{"compound": "Ni at the Σ11 (113)[11̄0] symmetric tilt grain boundary in bcc Mo", "system": "1 solute atom per 0.99 nm²", "method": "r2SCAN", "remark": "this method missed its lab check", "energy change on moving the solute from a substitutional site in bulk Mo to the most stable segregation site [eV]": -1.53}